unsupported 8-cation-layer ZrO2 (112) slab cleaved from the tetragonal P42/nmc phase, Miller indices referred to a 3.6 × 3.6 × 5.2 Å cell, 1 NH3 adsorbed per 37 Å² surface cell on each side; r²SCAN on r²SCAN+rVV10 geometries (remark: not checked against measurements; the bare film is only metastable; it may have no barrier to the lower form; only metastable); adsorption energy per NH3 relative to the bare film (negative if favorable) -1.408 eV
a free-standing (100) film of 6 cation layers cut from antipolar orthorhombic (Pbca) Hf0.5Zr0.5O2, indexed on a 10.0 × 5.2 × 5.1 Å cell, Hf and Zr in alternate planes, with 2 × (O added as a peroxide) on each face per 27 Å² cell; LDA on r²SCAN+rVV10 geometries (remark: not checked against measurements; the bare film is only metastable); peroxide formation energy per added O, referenced to the clean slab and O2 (negative = exothermic) -0.231 eV
vacuum-separated HfO2 (101) slab containing 8 cation planes and constructed from the non-centrosymmetric orthorhombic structure (space group Pca2_1), c-axis polarization, per 36 Å² cell: 1 extra F⁻ on the positive side, 1 F in place of O on the negative side; r²SCAN+rVV10 (remark: not checked against measurements; the bare film is only metastable); E(modified film + released H2O) − E(bare film + consumed HF), per pair of charges added to the faces -4.518 eV; IE shift vs. bare film (from bulk Ev, avg. of both faces) 0.60 eV